We ran r2SCAN with HSE06 band edges on a copper-on-gallium antisite (Cu_Ga) in tetragonal CuGa₂AsS₂ [I4̄m2, tetragonal] (in the growth that favours it most) (remark: further charges may be stable) and found that its formation energy ΔE_f with the Fermi level at the center of the bandgap is 0.97 eV.
We ran r2SCAN with HSE06 band edges on a selenium interstitial (Seᵢ) in cubic ZnRh₂Se₄ [Fd3̄m, cubic] (in the growth that favours it most) (remark: further charges may be stable) and found that its formation energy ΔE_f with the Fermi level at the center of the bandgap is 2.65 eV.
When hydrogen at an interstitial site (Hᵢ) in α-GeS (in the growth that favours it most) is calculated with r2SCAN+rVV10 with HSE06 band edges (remark: further charges may be stable), the formation energy ΔE_f with the Fermi level at the center of the bandgap is 1.41 eV.
We ran r2SCAN with HSE06 band edges on substitutional cobalt on the lithium site (Co_Li) in rhombohedral Li₄Ta₃NbO₁₂ [R3, rhombohedral] (site 3a at 0 0 0.75, in the growth that favours it most) (remark: further charges may be stable) and found that its formation energy ΔE_f with the Fermi level at the center of the bandgap is -0.64 eV.